Simulation summary

RhPtNiGa (space group F-43m), +0.75% biaxial strain in the (110) plane by PBEsol+DMFT -> long-time d-shell moment in the paramagnet (maximum over sites) 0.645 μB, largest unscreened (instantaneous) d-shell local moment 1.180 μB, quasiparticle mass renormalization 2.223
Cr1 Sb2 Ti6 (space group No. 38) by PBEsol+DMFT -> long-time d-shell moment in the paramagnet (maximum over sites) 0.227 μB, largest unscreened (instantaneous) d-shell local moment 1.975 μB, quasiparticle mass renormalization 1.243
Se5 Te1 Ti3 (space group No. 146), same cell size and shape as Hf3Se5Te by PBEsol+DMFT -> long-time d-shell moment in the paramagnet (maximum over sites) 0.059 μB, largest unscreened (instantaneous) d-shell local moment 1.449 μB
Au1 Mn1 O2 (space group No. 166) by PBEsol+DMFT -> long-time d-shell moment in the paramagnet (maximum over sites) 3.922 μB, largest unscreened (instantaneous) d-shell local moment 3.997 μB
Cl5 Mo1 O1 Rb2 (space group No. 107), same cell size and shape as K2MoOCl5 by PBEsol+DMFT -> long-time d-shell moment in the paramagnet (maximum over sites) 0.926 μB, largest unscreened (instantaneous) d-shell local moment 1.733 μB
Ba1 Mn2 P1 Sb1 (space group No. 107) by PBEsol+DMFT -> long-time d-shell moment in the paramagnet (maximum over sites) 2.199 μB, largest unscreened (instantaneous) d-shell local moment 2.781 μB
H6 La1 Rh1 (space group No. 166) by PBEsol+DMFT -> long-time d-shell moment in the paramagnet (maximum over sites) 0.026 μB, largest unscreened (instantaneous) d-shell local moment 1.094 μB
Fe1 In1 O4 (space group No. 109), same cell size and shape as FeAlO4 by PBEsol+DMFT -> long-time d-shell moment in the paramagnet (maximum over sites) 2.634 μB, largest unscreened (instantaneous) d-shell local moment 2.927 μB